Simulation summary

Calculations on substitutional silicon on the nitrogen site (Si_N) in Ba₃P₆O₆N₈ [#147] (site 6g at 0.02 0.33 0.4, in equilibrium with the phases into which the crystal would decompose) with r2SCAN with HSE06 band edges yield a formation energy with Fermi level at valence band top (charge +2) of 2.94 eV, a formation energy with Fermi level at valence band top (charge +1) of 4.17 eV, a formation energy with Fermi level at valence band top (charge 0) of 6.31 eV and a formation energy with Fermi level at valence band top (charge -1) of 9.43 eV. Calculations on substitutional tin on the arsenic site (Sn_As) in Ti₂Ru₃As₂ [#160] (site 3a at 0 0 0.25, in the growth that favours it most) with r2SCAN with HSE06 band edges yield a formation energy with Fermi level at valence band top (charge 0) of 0.86 eV and a formation energy with Fermi level at valence band top (charge -1) of 0.86 eV. Calculations on hydrogen at an interstitial site (Hᵢ) in Zn₂OS [#122] (in the growth that favours it most) with r2SCAN with HSE06 band edges (remark: further charges may be stable) yield a formation energy with Fermi level at valence band top (charge +1) of -0.45 eV and a formation energy with Fermi level at valence band top (charge -1) of 4.60 eV. Calculations on a vacancy on the oxygen sublattice (V_O) in Sc₄In₂O₉ [#165] (site 6f at 0.31 0 0.25, in the growth that favours it most) with r2SCAN with HSE06 band edges yield a formation energy with Fermi level at valence band top (charge +2) of -3.64 eV, a formation energy with Fermi level at valence band top (charge +1) of -0.57 eV, a formation energy with Fermi level at valence band top (charge 0) of 2.80 eV, a formation energy with Fermi level at valence band top (charge -1) of 7.76 eV and a formation energy with Fermi level at valence band top (charge -2) of 12.75 eV. With r2SCAN with HSE06 band edges, we obtain for substitutional nitrogen on the sulfur site (N_S) in CuAlSeS [#24] (in the growth that favours it most) (remark: further charges may be stable) a formation energy with Fermi level at valence band top (charge 0) of 2.04 eV and a formation energy with Fermi level at valence band top (charge -1) of 2.74 eV. Calculations on a vacancy on the tantalum sublattice (V_Ta) in NaTa₃O₈ [#72] (site 8j at 0.24 0.26 0, in the growth that favours it most) with r2SCAN with HSE06 band edges (remark: further charges may be stable) yield a formation energy with Fermi level at valence band top (charge +3) of 2.37 eV, a formation energy with Fermi level at valence band top (charge +2) of 3.36 eV, a formation energy with Fermi level at valence band top (charge +1) of 4.95 eV, a formation energy with Fermi level at valence band top (charge 0) of 6.42 eV, a formation energy with Fermi level at valence band top (charge -1) of 8.33 eV and a formation energy with Fermi level at valence band top (charge -2) of 10.99 eV. With r2SCAN+rVV10 with HSE06 band edges, we obtain for substitutional yttrium on the cadmium site (Y_Cd) in rubidium cadmium chloride [#62] (in the growth that favours it most) a formation energy with Fermi level at valence band top (charge +1) of -2.99 eV, a formation energy with Fermi level at valence band top (charge 0) of 1.01 eV and a formation energy with Fermi level at valence band top (charge -1) of 5.68 eV. Calculations on a vacancy on the aluminum sublattice (V_Al) in Sr₄AlNbO₈ [#14] (in the growth that favours it most) with r2SCAN with HSE06 band edges (remark: further charges may be stable) yield a formation energy with Fermi level at valence band top (charge +1) of 1.49 eV, a formation energy with Fermi level at valence band top (charge 0) of 3.02 eV, a formation energy with Fermi level at valence band top (charge -1) of 4.87 eV, a formation energy with Fermi level at valence band top (charge -2) of 7.20 eV and a formation energy with Fermi level at valence band top (charge -3) of 8.89 eV.